Calculated properties

AuSbTe2 (R-3m) was studied in r2SCAN+rVV10, where its hyperbolic bandwidth equals 0.00 eV and its mean ε2 over 800–2500 nm (interband only, no Drude term) equals 62. Within r2SCAN, Cr3Si4 (I4/mmm) is found to have an abs. cross section per particle volume (small sphere in water, 400–700 nm) of 8.1 μm²/μm³ and an abs. cross section per particle volume (small sphere in water, 700–1350 nm) of 4.3 μm²/μm³. CoRh2IrO8 (P2/m) was studied in r2SCAN+U, where its elastic stiffness C46 equals -13.6 GPa. Within HSE06, Pm7RhBr12 (R-3) (remark: 4f levels left out) is found to have a calculated band-gap energy of 0.00 eV. Within r2SCAN, Cr2Ni6Pt (C2/m) is found to have an electronic density of states at the Fermi level N(EF) of 1.13 per eV per atom. Within r2SCAN, Fe2P3S (Pm) is found to have a μ_0M_s of 0.052 T and a spin polarisation at the Fermi level of -7 %. Within r2SCAN+rVV10, Y6MgTe8 (Fm-3m) is found to have a real permittivity ε′ at 633 nm of 2.3 and an Im(ε) at 633 nm of 1.8. Within r2SCAN, ScTi3 (P63/mmc) is found to have an imaginary part of the interband dielectric function at 3 eV of 15 and an imaginary part of the interband dielectric function at 5 eV of 5.8. La2MgCSb (P4/mmm) was studied in r2SCAN, where its size of the Mg NMR quadrupolar coupling CQ equals 23.7 MHz, its highest-frequency Mg NQR line equals 7.10 MHz, its electric field gradient Vzz at C equals 2.27 ×10²¹ V/m², its C quadrupolar asymmetry parameter ηQ equals 0.00, its electric field gradient Vzz at Sb equals -12.7 ×10²¹ V/m² and its Sb quadrupolar asymmetry parameter ηQ equals 0.00. Within r2SCAN, Pr2WC2 (P42/mnm) is found to have a formation energy from the elements of -0.25 eV atom⁻¹. Within r2SCAN, Hf(SO4)2 (Pnma) is found to have a SOC-corrected cohesive energy of 5.20 eV atom⁻¹. C12H10Br2HgN2 (P-1) was studied in r2SCAN+rVV10, where its formation energy from the elements equals -0.04 eV atom⁻¹. La2Mg4NiPt (Amm2) was studied in r2SCAN, where its dNN(Mg–Ni) equals 2.75 Å, its dNN(Mg–Pt) equals 2.80 Å, its dNN(La–Ni) equals 2.85 Å and its dNN(La–Pt) equals 2.94 Å. Within r2SCAN, ordered RhSn0.5Si0.5 (Pmmn) is found to have a mean Bader effective charge QB of Rh of -0.85 e, a mean Bader effective charge QB of Sn of 0.65 e and a mean Bader effective charge QB of Si of 1.04 e. Within r2SCAN, Mg5CdS6 (C2/m) is found to have an elastic stiffness C11 of 152 GPa, an elastic stiffness C12 of 45.3 GPa, an elastic stiffness C13 of 43.4 GPa, an elastic stiffness C22 of 152 GPa, an elastic stiffness C23 of 43.3 GPa and an elastic stiffness C33 of 153 GPa. Ag2Mo3OSe6 (P-62m) was studied in HSE06, where its calculated band-gap energy equals 0.00 eV.